We ran r²SCAN on NiAs-type RhBi (P63/mmc) and found that its bulk modulus is 128 GPa.